Calculated properties

With r2SCAN+rVV10 with HSE06 band edges, we obtain for an interstitial H atom (H_i) in monoclinic Cd2HgS3 (space group #9) (growth conditions most conducive to defect formation) a defect formation energy of the +1 charge state for E_F at the valence band edge of 0.30 eV, a defect formation energy of the 0 charge state for E_F at the valence band edge of 1.81 eV and a defect formation energy of the -1 charge state for E_F at the valence band edge of 3.86 eV.
With r2SCAN, we obtain for a substitutionally disordered alloy of Ba2Sn0.611Zr0.389O4 (space group #139) a mixing energy of -3.6 meV atom⁻¹, a symmetric Margules parameter W of -0.105 eV per shared site, a density of 6.37 g/cm^3 and a deviation from Vegard's law, (V − V_Vegard)/V_Vegard of -0.1 %.